At the r²SCAN level, a substitutional Hf impurity at the Ti site in TiCr₂ in #227 (1-in-8 replacement) shows a DOS within ~0.4 eV of EF of 0.604 states/eV per atom. At the WC level, a neutral Cl vacancy in NaICl2 in R-3m (28-atom cell, from the pure elements) (remark: doubtful: it includes the strain energy of another functional's geometry) shows a formation energy of 1.6 eV.